r²SCAN + SOC predicts that C10H4N2S6 [P-1, #2] has a SOC-induced valence-band spin splitting of 0.00 meV, a spin-splitting parameter α of the valence band of 0.00 eV Å, a SOC-induced conduction-band spin splitting of 0.00 meV and a conduction-band spin-splitting coefficient α of 0.00 eV Å. r2SCAN predicts that La2CoAgGa [P2_1/m, #11] has a heat of formation of -0.29 eV/atom. r2SCAN predicts that CaScPd2Ga2 [P-3m1, #164] has a modulus of elasticity in shear of 28.4 GPa, a Young's modulus of 75.9 GPa, a Poisson's ratio of 0.34, a mass density of 6.21 g/cc, a bulk modulus of 70.4 GPa and a universal elastic anisotropy (AU) of 0.49. r²SCAN+U predicts that V6O7F5 [Pm, #6] has a mean Bader charge on vanadium atoms of 2.04 e, a mean Bader charge on oxygen atoms of -1.19 e and a mean Bader charge on fluorine atoms of -0.78 e. r2SCAN predicts that NiAs-type CoSb has a computed band-gap energy (incl. SOC) of 0.00 eV. r²SCAN+rVV10 predicts that C19H11N3 [P-1] has an average volume per atom of 10.2 Å3/atom. r2SCAN predicts that Ti6Os7Al16 [Fm-3m, #225] has a modulus of elasticity in shear of 80.3 GPa, a Young's modulus of 207 GPa, a Poisson's ratio of 0.29, a mass density of 7.65 g/cc, a bulk modulus of 165 GPa and a universal elastic anisotropy (AU) of 0.82. r2SCAN predicts that Sc2IrGa2 [P4/mbm] has an avg. Bader vol. (Sc) of 11.1 Å^3, an avg. Bader vol. (Ir) of 26.9 Å^3 and an avg. Bader vol. (Ga) of 18.8 Å^3.